{"formula": "•Ga≡N3 defect near the interface of Si₃N₄ on polar-face Al₀.₂₅Ga₀.₇₅N", "case": "0.6 Å into the Al0.25Ga0.75N from interface 1, the metal face, (0001), of Al0.25Ga0.75N against Si3N4, total charge 0, reaction: among the atoms of Ga• + HF, a step that breaks Al-H and N-H and forms H-H", "xc": "RPBE", "remark": "one path at one site in one model; a carrier stays in the bands, so the reacting atoms have another charge; not checked against measurements", "E(separated products) − E(separated reactants) [eV]": 0.26}
{"formula": "threefold-coordinated Ge atom with one dangling bond and three O neighbours, near the interface between GeO₂ and Ge(001)", "case": "3.7 Å into the amorphous GeO2 from interface 2, total charge 0, reaction: Ge• + HCl → Ge-Cl + H", "xc": "RPBE", "remark": "one path at one site in one model; the released atom ends up bonded, not free; an end point may not be fully relaxed; not checked against measurements", "E(separated products) − E(separated reactants) [eV]": 1.98}
{"formula": "threefold-coordinated Ga with a dangling bond, bonded to two As and one O, near the interface of Al₂O₃ on the Ga-terminated GaAs(001) surface", "case": "0.8 Å into the GaAs from interface 1, the upper cation-terminated (001) face of GaAs against Al2O3, total charge 0, reaction: Ga-H + HF → Ga-F + H2", "xc": "HISS", "remark": "one path at one site in one model; not checked against measurements", "E(separated products) − E(separated reactants) [eV]": -1.27}
{"formula": "an N dangling bond (backed by two Si) near the interface of Si3N4 on Si(001)", "case": "3.0 Å into the amorphous Si3N4 from interface 1, total charge 0, reaction: N• + H2 → N-H + H", "xc": "LC-ωPBE", "remark": "one path at one site in one model; the released atom ends up bonded, not free; an end point may not be fully relaxed; not checked against measurements", "E(separated products) − E(separated reactants) [eV]": -0.32}
{"formula": "N_2O≡Si dangling bond near the Si(001)/Si₂N₂O interface", "case": "3.5 Å into the amorphous Si2N2O from interface 1, total charge 0, reaction: Si• + HCl → Si-Cl + H", "xc": "r2SCAN+rVV10", "remark": "one path at one site in one model; an end point may not be fully relaxed; not checked against measurements", "E(separated products) − E(separated reactants) [eV]": 0.67}
{"formula": "an In dangling bond (backed by two P and one O) near the interface of Al2O3 on In-terminated InP(001)", "case": "0.4 Å into the InP from interface 2, the lower cation-terminated (001) face of InP against Al2O3, total charge 0, reaction: among the atoms of In• + HF, a step that breaks In-O, In-O, Al-O and O-H and forms In-O, In-O, In-O and O-H", "xc": "DFT (r2SCAN)", "remark": "one path at one site in one model; not checked against measurements", "E(separated products) − E(separated reactants) [eV]": 0.72}
{"formula": "twofold-coordinated N with a dangling bond (bonded to two Si) near Si₃N₄/GaN interfaces on polar GaN faces", "case": "1.8 Å into the amorphous Si3N4 from interface 2, the N face, (000-1), of GaN against Si3N4, total charge 0, reaction: among the atoms of N• + H2, a step that breaks N-H and N-H and forms N-H", "xc": "RPBE", "remark": "one path at one site in one model; not checked against measurements", "E(separated products) − E(separated reactants) [eV]": 0.16}
{"formula": "threefold-coordinated Si with back bonds to one Ge, one O and one Si near the interface of HfO₂/SiO₂ on Si-strained Si₀.₇₅Ge₀.₂₅(001)", "case": "0.6 Å into the Si0.75Ge0.25 from interface 1, the upper (001) face of Si0.75Ge0.25 against SiO2, total charge 0, reaction: Si• + HCl → Si-Cl + H", "xc": "r2SCAN+rVV10", "remark": "one path at one site in one model; the released atom ends up bonded, not free; an end point may not be fully relaxed; not checked against measurements", "E(separated products) − E(separated reactants) [eV]": 0.42}